DFT results

DFT (r2SCAN) gives a neutral manganese monovacancy (V_Mn) in tetragonal MnGaAl (P42/mmc) (simulation box of 24 atoms) a mean density of states in a window of roughly ±0.4 eV centred on E_F of 0.432 states/eV per atom, a spin polarization near the Fermi level of -19.62 %, a cell spin magnetic moment of 14.43 μB and a maximum site-projected spin moment of 2.707 μB.
DFT (PBEsol) gives Sr substituting for Ca in 6R-CaSi2 (R-3m) (1 in 8) a mean density of states in a window of roughly ±0.4 eV centred on E_F of 0.195 states/eV per atom.
GAM predicts that Ge substituting for Ga in Mn2Co3Ga (P-3m1) (1 in 6) has a mean density of states in a window of roughly ±0.4 eV centred on E_F of 1.020 states/eV per atom, a spin polarization near the Fermi level of -9.45 %, a cell spin magnetic moment of 57.11 μB and a maximum site-projected spin moment of 3.107 μB.
BEEF-vdW predicts that phosphorus incorporated on the sulfur sublattice (P_S) (site 2 of 3) in monoclinic Sc6SeS5 (C2/m) (on 1 of 20 sublattice sites) has a mean density of states in a window of roughly ±0.4 eV centred on E_F of 0.549 states/eV per atom.
r2SCAN+rVV10 gives Pd substituting for Ag in MgAgSn (I4/mmm) (1 in 10) a mean density of states in a window of roughly ±0.4 eV centred on E_F of 0.324 states/eV per atom.
hybrid DFT (HSE06) gives Sc3Cu4Ge4 (Immm) a mean density of states in a window of roughly ±0.4 eV centred on E_F of 0.186 states/eV per atom.
hybrid DFT (HSE06) predicts that a neutral palladium antisite on the tellurium site (Pd_Te) in cubic Pd7Te (Fm-3m) (simulation box of 32 atoms) has a mean density of states in a window of roughly ±0.4 eV centred on E_F of 1.032 states/eV per atom.
hybrid DFT (HSE06) predicts that Cl substituting for B in ScMnFeB2 (I-4m2) (25% Cl) has a mean density of states in a window of roughly ±0.4 eV centred on E_F of 0.282 states/eV per atom, a spin polarization near the Fermi level of 13.44 %, a cell spin magnetic moment of 8.652 μB and a maximum site-projected spin moment of 2.762 μB.